{"compound": "a rearranged form of hydroxylated hexagonal La2O3(0001), with OH, after adsorbing 5.0 HCl per nm²", "system": "1.20 nm² cell", "method": "RPBE//r²SCAN+rVV10", "remark": "a rebuilt layer, which a real surface needn't reach", "change in vacuum level on surface modification, aligned to the potential in the slab interior [eV]": 0.95}
{"compound": "adsorbate-free Ni(111) surface", "system": "ordered monolayer of the carboxylic acid C3H6O2 (R-COOH → RCOO* + ½ H2, R = ethyl), 4.81 molecules per square nanometre, with 1 in the computational cell", "method": "r²SCAN+rVV10 on rev-vdW-DF2 geometries", "remark": "not checked against measurements; uncertain by about 0.2 μB", "adsorption-induced change in the spin magnetic moment of the ferromagnetic slab [μB per molecule]": 0.0}
{"compound": "α-cristobalite SiO2(101) with 4.9 F per nm²", "system": "ligand transfer F* + WCl6 → Cl* + WFCl5, which hands Cl to a top Si atom (originally bonded to 3 O and 1 F), 1.63 nm² cell", "method": "rev-vdW-DF2//r²SCAN+rVV10", "remark": "r2SCAN+rVV10 missed its lab check on barriers", "E_a from the adsorbed state [eV]": 1.86, "transition-state energy relative to the separated reactants [eV]": 1.51, "reverse barrier height referenced to the adsorbed products [eV]": 1.58, "overall energy barrier, desorption included (largest energy rise from any state to any later state) [eV]": 1.86}
{"compound": "tetragonal (P42/nmc) HfO2 with N on 3.12% of the anion sites and H on 3.12% of the anion sites", "system": "stress-free, Hf32O60N2H2 cell", "method": "HSE06 on r²SCAN+rVV10 geometries", "remark": "not checked against measurements", "highest occupied level relative to that of the polar Pca2_1 phase, aligned at the anions [eV]": 0.22, "conduction band edge relative to that of the polar Pca21 phase, with levels aligned at the anions [eV]": 0.07}
{"compound": "reaction PtCl2(CO)2* → PtCl2(CO)* + CO* on Si-terminated PtSi(011) (axes b < a < c) precovered with 5.7 Cl per nm²", "system": "cell cross-section 1.58 nm^2", "method": "rev-vdW-DF2", "remark": "this method missed its lab check on clean surfaces' barriers; the saddle has no imaginary mode on a rigid slab; the surface itself rearranges; the layer rearranges into a higher form than its reference, and a lower one may exist; it binds differently on the clean surface; the clean surface's value is doubtful", "coverage-induced shift of the transition-state energy from its clean-surface value, both relative to the gas phase [eV]": 2.39}
{"compound": "amorphous In-Ga-Zn oxide (In:Ga:Zn = 1:4:1)", "system": "mean spectrum of 8 random O atoms, defect-free, quenched sample 4, 1 eV broadening, energy scale calibrated to ZnO's measured peak", "method": "r²SCAN with a full core hole", "remark": "such values missed their lab check; a learned potential made the glass", "oxygen K-edge XAS onset (0.25 Mb cross-section threshold) [eV]": 532.23, "centre of gravity of the oxygen K-edge X-ray absorption spectrum over 528–548 eV [eV]": 538.75, "O K-edge XAS peak position (1st of 2 peaks) [eV]": 534.2, "energy of the 2nd of 2 peaks in the O K-edge XANES [eV]": 537.9}
{"compound": "Na at the Cu(111)/β-Si3N4(0001) coincidence interface", "system": "most open Cu site substituted (one solute per 0.50 nm²), 9:1 commensurate cells, misorientation 0°, Si3N4 strains -0.3% and -0.3%", "method": "r2SCAN", "remark": "not checked against measurements; an idealized interface, with no sites tried inside the Si3N4; the solute relaxes over 1 Å off that site", "solute binding energy relative to a substitutional site in bulk Cu, negative if bound [eV]": -1.28}
{"compound": "Hf(NMe2)4 adsorbed on fluorinated rutile SnO2(110), with 4.7 terminal F and 4.7 bridging F per nm²", "system": "coverage 0.78 per nm², reacted: its Hf on 2 F, rearranged, and in the adsorbate 1 N-N bond formed", "method": "RPBE-D3//r²SCAN+rVV10", "remark": "not checked against measurements; electrons probably enter the slab's conduction band, so it's sensitive to the cell and method; depends on the slab's thickness; other products may be lower", "reactive adsorption energy E_ads vs. gas-phase adsorbate (more negative = stronger binding) [eV]": -3.53}
{"compound": "W(110), with half a layer of O in threefold hollows (2×1)", "system": "surface W atom (bonded to 2 O and 10 W, and to O of the adsorbate; 1.1 Å below the adsorbate-free surface's top heavy atom) beside reacted HCOOH (split into CH2O (on W) and O (on W)), coverage 0.88 per nm²", "method": "RPBE ΔSCF on r²SCAN+rVV10 geometries", "remark": "its lab check passed, but had no case like this; other products may be lower", "W 4f7/2 BE (vs. E_F, one-point calibration to experiment) [eV]": 32.03, "W 4f7/2 relative binding energy (substrate line set to zero) [eV]": 0.64}
{"compound": "clean amorphous Al2O3", "system": "intact adsorbed CO, coverage = 0.90/nm2", "method": "r²SCAN on r²SCAN+rVV10 geometries", "remark": "one small patch, and a learned potential made the glass", "change in the vacuum energy level from the adsorbate-free to the adsorbate-covered surface [eV]": -0.52}
{"compound": "cubic diamond (carbon)", "system": "lithium at a substitutional site (Li_{C}), charge 0, spin 3/2, about C3v symmetry, nucleus: Li with 4 C at 1.74 to 1.78 Å, part of the defect, 1.74 Å from the atom with the most spin", "method": "HSE06", "⁷Li isotropic hyperfine coupling constant [MHz]": -4.74, "⁷Li dipolar hyperfine coupling T (A∥ = a_iso + 2T) [MHz]": 0.63, "⁷Li quadrupolar coupling constant C_Q [MHz]": 0.00, "net spin within the atom's Voronoi cell [electrons]": 0.316, "s-orbital spin population in the atom's PAW sphere [electrons]": 0.001, "local p-channel spin population (PAW-sphere projection) [electrons]": 0.100}
{"compound": "fragmentation of surface-bound Si3H8 into SiH3SiH2 and SiH3 adsorbates on Si-terminated Mo3Si(110) after preadsorption of 14.8 × 10¹⁴ F atoms/cm²", "system": "cell cross-section 1.35 nm^2", "method": "RPBE//rev-vdW-DF2", "remark": "not checked against measurements; the surface itself rearranges; the layer rearranges into a lower form than its reference; it may split as it lands; the layer rearranges into a higher form than its reference, and a lower one may exist; the layer has a lower arrangement that the search missed; may include a further rebuilding of the surface", "reaction energy relative to isolated adsorbed species, without coadsorbate interactions [eV]": 1.22}
{"compound": "Hf substituting for Ti in amorphous TiB2", "system": "averaged over the different sites", "method": "PBEsol on r²SCAN geometries", "remark": "not checked against measurements; a learned potential made the glass", "substitution energy with bulk Hf and bulk Ti as reference states [eV]": 0.37}
{"compound": "gallium nitride", "system": "strontium substituting for gallium (Sr_{Ga}), charge state +1, S = 1, approximately Cs symmetry", "method": "HSE06", "total spin population on the Ga atoms [electrons]": -0.04, "total spin population on the N atoms [electrons]": 1.95, "total spin population on the Sr atoms [electrons]": 0.09}
{"compound": "bare GaP(110) surface", "system": "etch step HF(g) → F (on 1 Ga) + H (on 1 P) (HF splitting its H-F bond, starting over Ga and P), 1.25 nm^2 surface supercell", "method": "HSE06-D3(BJ)//r²SCAN+rVV10", "remark": "not checked against measurements", "energy of adsorption before the reaction step (negative if bound) [eV]": -0.58, "E(product) − E(separated reactants) [eV]": -0.88, "E_product − E_reactants for the same dissociation (reactants separated, product the lowest in energy found and possibly bonded otherwise than written) [eV]": -1.12}
{"compound": "8-formula-unit perovskite SrZrO3 cell containing 2 Sc in place of Zr and 1 vacant O site", "system": "most stable configuration found, stress-free, Pm symmetry, pseudocubic setting (a ≤ b ≤ c)", "method": "r²SCAN+rVV10", "remark": "this method missed its lab check", "soft-mode frequency (E ∥ a) [cm⁻¹]": 205, "soft TO mode frequency for E ∥ b [cm⁻¹]": 236, "wavenumber of the soft transverse optical phonon polarised along c [cm⁻¹]": 221, "ratio of the soft-mode dielectric strength to the ionic permittivity along a": 0.18, "soft-mode share of the b-axis lattice permittivity": 0.14, "fractional soft-mode contribution to ε_ion along c": 0.17}
{"compound": "hafnon (hafnium silicate)", "system": "aluminum-vacancy pair (Al_{Si}–V_{O}), ground-state structure at each charge state q", "method": "HSE06", "remark": "not checked against measurements", "defect relaxation volume for q = 0 [Å³]": 1.6}
{"compound": "4H-silicon carbide", "system": "magnesium-nitrogen pair (Mg_{Si}–N_{C}), 4H polytype, charge 0, spin 1/2, on the hexagonal site of C and the quasi-cubic site of Si, about C1 symmetry, nucleus: Si with 4 C at 1.85 to 1.89 Å, 1.85 Å from the atom with the most spin", "method": "DD-PBE0 on HSE06 geometries", "net spin within the atom's Voronoi cell [electrons]": 0.002}
{"compound": "CH3CHCH2(ad) → CH2CHCH2(ad) + H(ad) on Al/Co-terminated CoAl(110) precovered with AlCl at 6.6 × 10¹⁴ cm⁻²", "system": "cell cross-section 0.91 nm^2", "method": "harmonic transition-state theory on RPBE//rev-vdW-DF2", "remark": "the layer rearranges into a higher form than its reference, and a lower one may exist", "base-10 logarithm of the reaction probability per incident gas molecule at 300 °C, if not blocked by the layer": -25.2}
{"compound": "(0001)-oriented wurtzite-phase ZnO, surface-hydroxylated to 5.6 bridging OH groups/nm²", "system": "Sn atom (in C4H13N2OSn; bonded to 2 N and O, and to 2 O of the surface) of the adsorbed product of the step O-Sn(NMe2)3* + H2O → O-Sn(NMe2)2(OH)* + HNMe2 (earlier: Sn(NMe2)4 binds at O-H and loses NMe2 as HNMe2), coverage = 0.92/nm2", "method": "r²SCAN on r²SCAN+rVV10 geometries", "remark": "the slab has an unscreened polarization field; the product may have lower forms", "Bader effective charge of tin in the ground state [e]": 2.29, "QTAIM charge of Sn in the presence of the core hole, including the hole's charge [e]": 2.51, "Bader electron gain ΔN of the adsorbate in response to core ionization (overestimates the transferred charge)": 0.37}
{"compound": "CH3 on the Ir(211) surface at a hexafluoroacetylacetonate precoverage of 1.6 nm⁻²", "system": "1.82 nm² cell, hfac: hexafluoroacetylacetonate", "method": "rev-vdW-DF2", "net adsorbate charge (Bader partitioning of the electron density) [e]": -0.10, "ΔΦ (after minus before adsorption) [eV]": -0.12, "harmonic ν_max of the adsorbate [cm⁻¹]": 3043}
{"compound": "CdF2(111) slab", "system": "reaction Cd* + 2 F* + 2 CO(g) → Cd vacancy + CdF2(CO)2(g) at a top Cd atom (originally bonded to 7 F), 1.50 nm^2 surface supercell", "method": "rev-vdW-DF2//r²SCAN+rVV10", "remark": "not checked against measurements", "energy change of the overall reaction per etched atom [eV]": 3.43}
{"compound": "zinc-blende boron nitride", "system": "chlorine substituting for nitrogen (Cl_{N}), uncharged defects, concentration 1×10^20 cm^-3", "method": "r²SCAN + T-matrix and Boltzmann transport", "remark": "this method missed its lab check", "κ_lat at 300 K with the defects modeled as pure mass disorder [W/mK]": 490, "κ_lat at 300 K with the defect modeled as a pure force-constant perturbation [W/mK]": 426}
{"compound": "clean In0.5Ga0.5As(110) surface after uptake of 4.1 Cl atoms/nm²", "system": "reaction Cl(g) → Cl(surface), 1.46 nm^2 surface supercell", "method": "RPBE//r²SCAN+rVV10", "remark": "r2SCAN+rVV10 missed its lab check on metals; a rebuilt layer, which a real surface needn't reach; the alloy is an ordered stand-in", "mean energy of reaction for building up this coverage from zero [eV]": -2.75}